DFT results

| Formula | Space group | System | Method | Remark | Result |
|---|---|---|---|---|---|
| β-Si3N4(0001) termination carrying 6.0 NH2 + 6.0 NH per nm² | - | C atom (in a molecule with no bond to the surface; bonded to N and 3 C; one of 2 alike) of intact adsorbed Mo(NtBu)2(NMe2)2, at a coverage of 0.67/nm² | r2SCAN+rVV10 | - | interatomic distance between bonded C and N atoms 1.44 angstrom; length of the C–C bond 1.53 angstrom; height above the topmost non-hydrogen atom of the adsorbate-free surface 6.9 angstrom |
| α-Al2O3 | R-3c | Ge on Al's site next to interstitial O, in its lowest form at each charge | DD-r2SCAN | not checked against measurements | defect relaxation volume in charge state -1 at EF = E_VBM 10.0 Å3; relaxation volume ΔV_rel of the -1 charge state, Fermi energy at the conduction band edge 1.9 Å3; gradient of formation energy against tensile biaxial strain, (001) plane, charge -1, p-type limit (EF at VBM) -419 meV/%; strain derivative of the defect formation energy for uniaxial stress along [100] (tensile strain positive), charge state -1, EF at the VBM, minimum over defect orientations -162 meV/%; max. dE_f/dε over orientations (uniaxial stress ∥ [100], tensile ε > 0, q = -1, EF = E_VBM) -128 meV/% |
| amorphous In-Ga-Zn oxide (In:Ga:Zn = 1:3:6) | - | O atom (bonded to 2 Ga and 1 Zn; 2.55 Å from the defect) at an O vacancy (charge 0; the missing O was bonded to 1 Ga and 2 Zn; nearest metals Zn at 1.3 Å, Ga at 1.6 Å, Ga at 2.8 Å, Zn at 2.9 Å and Zn at 3.4 Å) | DFT (r2SCAN) | not checked against measurements; a learned potential made the glass; with the core hole its sign may differ | initial-state ΔBE(O 1s) vs. the O mean in the defect-free film -0.14 eV; initial-state chemical shift of the O 1s XPS binding energy from the same atom's defect-free value 0.25 eV |
| amorphous oxide of Ga and Zn in the atomic ratio 1:1 | - | O atom (neighbours Ga at 1.81 Å (which has 4 O), Ga at 1.85 Å (4 O), Zn at 1.98 Å (5 O)), no defects, quench #1, broadening = 1 eV, energy calibrated to expt. ZnO peak | r2SCAN with a full core hole | such values missed their lab check; a learned potential made the glass | photon energy at which the O K-edge absorption cross section first reaches 0.25 Mb 532.47 eV; centroid energy of the O K-edge absorption spectrum between 528 and 548 eV 538.70 eV; oxygen K-edge absorption peak energy (1st of 2 peaks) 536.8 eV; O K-edge XAS peak position (peak 2 of 2) 540.5 eV |
| a shorted capacitor of wurtzite ZnO (0001) between Re(0001) electrodes | - | 8 cation planes thick, hcp Re strained to fit the film, single domain, at the interface that the polarization points toward | r2SCAN+rVV10 | not checked against measurements; an interface reacted | film–electrode spacing, measured from the outermost cations to the first electrode plane 2.47 angstrom; intralayer buckling of the electrode's 1st layer 0.06 angstrom; net charge of the nearer electrode half by Bader partitioning, normalised to interface area -0.84 e/nm²; mean O Bader charge (outermost O sites of the film) -1.24 e; max. height of film O above the film's terminating cation layer -0.70 angstrom |
| Bi/Ir(111) (single adatom, B step, triangular microfacet) | - | - | transition-state theory on RPBE with r2SCAN+rVV10's prefactor | the same calculation in r2SCAN+rVV10 missed its lab check on barriers | Γ_edge per path for hops along the step foot at 25 °C 1000 s⁻¹; Γ_edge per path for hops along the step foot at 100 °C 68000 s⁻¹; Γ_edge per path for hops along the step foot at 250 °C 7.9e+06 s⁻¹; Γ_edge per path for hops along the step foot at 400 °C 1.1e+08 s⁻¹ |
| clean (001) facet of m-HfO2 | - | etch step *HfCl + HCl(g) → *HfCl-Cl + H (on 1 O), where Cl is shared with Hf (HCl splitting its H-Cl bond; once the site has reacted with 1 HCl), 1.06 nm² supercell | r2SCAN+rVV10 | not checked against measurements; the surface is metastable, as it has a lower form | pre-reaction adsorption energy, negative for a bound state -0.30 eV; reaction energy with the separated reactants as the zero of energy -1.12 eV |
| tetragonal zirconium silicate | I41/amd, No. 141 | F–P complex (FO–PSi), charge state 0, Cs symmetry | DFT (r2SCAN) | - | average distance between the defect P atom and 3 neighboring O atoms 1.582 angstrom; length of the shortest F–Zr bond at the defect center 2.077 angstrom; total spin magnetic moment 0 Bohr magnetons |
| cubic titanium nitride | Fm-3m, No. 225 | A step (close-packed, with a square microfacet) on the Ti-ended (111) surface, unreconstructed single-layer step, vicinal (223) surface, terrace width 12.0 Å, most stable edge termination in PBEsol at mid-range chemical potentials, lowest-coordinated atom 3-fold N, excess of 1.3 N atoms per period relative to bulk plus terraces | RPBE on rescaled PBEsol geometries | the same calculation in r2SCAN+rVV10 missed its lab check; the unreconstructed terrace may be unstable against steps | step-edge formation energy per repeat (Δμ at the centre of the window between the elemental limits) -697 meV; formation energy per unit length of step edge (chemical potentials centered between the pure-element bounds) -230.1 meV/Å; step formation energy per period in the Ti-rich limit (μ_Ti of pure Ti) 1349 meV; step formation energy per period in the N-rich limit (μ_N of pure N) -2742 meV |
| RuAl | Pm-3m | randomly placed Si atoms on Al sites, 11.8 per 100 lattice sites, or 24% of the Al sites | DFT (PBEsol) | - | ρ 8.23 g/cm^3; ΔV/V0 vs. the defect-free crystal with equal site count (uncertainty ≥ 0.5 percentage points) -1.9 % |
| amorphous InGaZnO4 of low density (5.24 g/cm³) | - | O atom (neighbours Ga at 1.85 Å (which has 4 O), Zn at 1.95 Å (4 O), In at 2.01 Å (5 O)), defect-free, quenched sample 6, 1 eV broadening, energy scale calibrated to ZnO's measured peak | r2SCAN with a full core hole | such values missed their lab check; a learned potential made the glass | photon energy at which the O K-edge absorption cross section first reaches 0.25 Mb 531.74 eV; centroid energy of the O K-edge absorption spectrum between 528 and 548 eV 538.58 eV; oxygen K-edge absorption peak energy (1st of 3 peaks) 534.6 eV; O K-edge XAS peak position (peak 2 of 3) 537.1 eV; O K-edge XANES peak position (peak 3 of 3) 543.1 eV |
| bilayer of GaSe-type In2SeTe (Se-In-In-Te from the bottom) on GaSe-type In2SeTe (Te-In-In-Se from the bottom) sliding from AbbA BaaB to AbbA CbbC stacking | - | stacking order: bottom → top, anions: uppercase | optB86b-vdW | not checked against measurements; sensitive to the choice of valence shells | interlayer binding energy (in AbbA CbbC stacking) 19.53 meV/Å²; Eb,slide out of AbbA CbbC stacking 35.97 meV per unit cell; sliding barrier per area (out of AbbA CbbC stacking) 2.390 meV/Å²; sliding barrier out of AbbA BaaB stacking 18.16 meV per unit cell; peak interlayer shear stress (out of AbbA CbbC stacking) 485 MPa |
| H-passivated Si(110) with a single H on every outermost Si atom | - | reaction Si-H* + Si2Cl6 → Si-Si(SiCl3)Cl2* + HCl (ligand exchange on a hydrogen-ended surface; SiCl3 = trichlorosilyl), cell area 1.25 nm² | transition-state theory on RPBE//r2SCAN+rVV10 | not checked against measurements | log10 of the reaction rate per free site (s⁻¹) from the gas phase at 1 Torr and 100 °C -44.7; log10 of the reaction rate per free site (s⁻¹) from the gas phase at 1 Torr and 200 °C -35.2; log10 of the reaction rate per free site (s⁻¹) from the gas phase at 1 Torr and 300 °C -28.9; log10 of the reaction rate per free site (s⁻¹) from the gas phase at 1 Torr and 400 °C -24.5 |
| amorphous oxide of In and Ga in the atomic ratio 1:2 | - | In atom (bonded to 5 O; 2.78 Å from the defect) at an O vacancy holding one H (charge -1; as H on metal; the missing O was bonded to 1 In and 2 Ga; nearest metals Ga at 1.5 Å, In at 1.6 Å, Ga at 2.3 Å, Ga at 3.3 Å and In at 3.4 Å) | HSE06 on r2SCAN geometries | such values missed their lab check, which had only other elements; a learned potential made the glass; metals trap two of the electrons, and in HSE06 such forms are almost never as stable as charge +1 | ¹¹⁵In quadrupolar coupling constant C_Q -108 MHz |
| chlorine transfer to the surface (SiCl4* → SiCl3* + Cl*) on Si-terminated NiSi2(111) with an initial Si adatom density of 13.0 nm⁻² | - | supercell area of 1.15 nm² | optB88-vdW//rev-vdW-DF2 | not checked against measurements; the surface itself rearranges | ΔE_rxn (species adsorbed separately) -1.21 eV |
| Hf(N(CH3)2)4 + H2O2 → Hf(N(CH3)2)3(OOH) + HN(CH3)2 (gas phase) | - | - | ωB97X-D3(BJ) | - | r(Hf–O) for the bond formed in the first product 2.06 angstrom; Mayer bond order of the new Hf-O bond in the first product 1.12; Hirshfeld atomic charge of hafnium in product 1 0.69 e; new H–N bond length in the second product 1.01 angstrom; Mayer bond order between the newly bonded H and N atoms in the second product 0.98 |